Computed values

At the DFT-r2SCAN level, InHf2C MAX phase shows a lowest optical phonon at the zone centre (negative if imaginary) of 47.63 cm⁻¹. At the PET-OMat-S (machine-learned potential) level, tetragonal Ir5TiP (P4/mmm) (in the unit cell of TiPt5P) shows a lowest optical phonon at the zone centre (negative if imaginary) of 77.79 cm⁻¹. At the DFT-HSE06 level, tetragonal ZnAgAu2 (P4/mmm) (under 3 GPa) shows a lowest optical phonon at the zone centre (negative if imaginary) of 69.08 cm⁻¹. At the MACE-MPA-0 (machine-learned potential) level, Sr2PdCu (R3m) shows a lowest optical phonon at the zone centre (negative if imaginary) of 70.72 cm⁻¹. At the DFT-r2SCAN level, tetragonal Mo2V5 (I4/mmm) (in the unit cell of Ta5Mo2) shows a lowest optical phonon at the zone centre (negative if imaginary) of -53.91 cm⁻¹. According to HSE12, rhombohedral Cd3BeTeS3 (R3m) has a lowest optical phonon at the zone centre (negative if imaginary) of 49.08 cm⁻¹. According to HSE12s, rhombohedral LiLaSTe (R-3m) (biaxial ε_∥ = +0.75%, (10-10) plane) has a lowest optical phonon at the zone centre (negative if imaginary) of 53.44 cm⁻¹. According to DFT-HSE06, Y4RuCo (I422) (on the lattice of Sc4RuCo) has a lowest optical phonon at the zone centre (negative if imaginary) of 91.16 cm⁻¹. At the DFT-r2SCAN level, cubic InZnBa2 (Fm-3m) shows a lowest optical phonon at the zone centre (negative if imaginary) of 52.86 cm⁻¹. According to DFT-HSE06, monoclinic ScYSrTe4 (P2/m) (biaxial ε_∥ = +0.8%, (001) plane) has a lowest optical phonon at the zone centre (negative if imaginary) of 47.80 cm⁻¹. At the HSE12s level, orthorhombic Y2GeSi2 (Immm) shows a lowest optical phonon at the zone centre (negative if imaginary) of 86.77 cm⁻¹. According to PET-OMAD-S (machine-learned potential), tetragonal Al2Ga3YN6 (P-4m2) has a lowest optical phonon at the zone centre (negative if imaginary) of 51.66 cm⁻¹. According to MACE-MPA-0+D3(BJ) (machine-learned potential), cubic IrNaCs2O6 (Fm-3m) has a lowest optical phonon at the zone centre (negative if imaginary) of 80.52 cm⁻¹. At the DFT-HSE06 level, tetragonal GaCr2 (I4/mmm) shows a lowest optical phonon at the zone centre (negative if imaginary) of 212.7 cm⁻¹. At the PET-MAD-S 1.6+D3(BJ) (machine-learned potential) level, hexagonal SnNaAs (P63mc) shows a lowest optical phonon at the zone centre (negative if imaginary) of 44.03 cm⁻¹. At the PET-OMat-S (machine-learned potential) level, tetragonal VTiSi (P4/nmm) shows a lowest optical phonon at the zone centre (negative if imaginary) of 159.5 cm⁻¹.